Task: estimate the rev-vdW-DF2 result for AlHI2 on Mo(110) (remark: a bond is so stretched that an adsorbate may be little more than its pieces; some starts fell apart, so it may be short-lived).
Answer: shortest bond from adsorbate Al to surface Mo 2.67 Å, shortest bond from adsorbate I to surface Mo 2.79 Å, Al-H bond length within the adsorbate 1.59 Å and Al-I bond length within the adsorbate 3.10 Å